{"formula": "Pd10Sn2TeSe3", "sg": "Amm2", "xc": "PET-OMat-S (machine-learned potential)", "remark": "doubtful: it includes the strain energy of another functional's geometry", "mixing energy relative to Pd5SnTe2 and Pd5SnSe2 in the I4/mmm structure [meV/atom]": -2.807}